{"formula": "KIrF6", "sg": "R-3m", "case": "(11-20) surface, 15.2 Å film", "xc": "HSE", "theoretical E_gap [eV]": 1.5}